Computed values

We ran ωB97M-V/SMD//B3LYP-D4 with no outer waters on [Ir(OH)<sub>3</sub>(H<sub>2</sub>O)<sub>3</sub>](aq) (singlet with an octahedral ligand arrangement) and found that its intrinsic atomic orbital (IAO) charge of the Ir atom is 1.30 e, its average IAO charge per hydroxide ligand is -0.60 e, its ⟨q<sub>IAO</sub>⟩ of the H₂O ligands is 0.17 e and its intrinsic atomic orbital (IAO) charge of the most positive hydrogen is 0.437 e.

When aqueous-phase [Ir(OH)<sub>4</sub>(H<sub>2</sub>O)<sub>2</sub>]− (singlet with an octahedral ligand arrangement) is calculated with ωB97M-V/SMD//B3LYP-D4 with no outer waters, the intrinsic atomic orbital (IAO) charge of the Ir atom is 1.29 e, the average IAO charge per hydroxide ligand is -0.65 e, the ⟨q<sub>IAO</sub>⟩ of the H₂O ligands is 0.16 e and the intrinsic atomic orbital (IAO) charge of the most positive hydrogen is 0.432 e.

When aqueous [Ir(NH3)5(H2O)]³⁺ (octahedral, singlet) is calculated with ωB97M-V/SMD//B3LYP-D4 with no outer waters, the intrinsic atomic orbital (IAO) charge of the Ir atom is 1.17 e, the average intrinsic atomic orbital (IAO) charge per ammonia ligand is 0.32 e, the aqua ligand charge (IAO) is 0.21 e and the intrinsic atomic orbital (IAO) charge of the most positive hydrogen is 0.448 e.

When [IrCl3(H2O)3] in water (octahedral, spin multiplicity 1) is calculated with ωB97M-V/SMD//B3LYP-D4 with no outer waters, the intrinsic atomic orbital (IAO) charge of the Ir atom is 1.09 e, the average IAO charge per Cl ligand is -0.58 e, the ⟨q<sub>IAO</sub>⟩ of the H₂O ligands is 0.22 e and the intrinsic atomic orbital (IAO) charge of the most positive hydrogen is 0.446 e.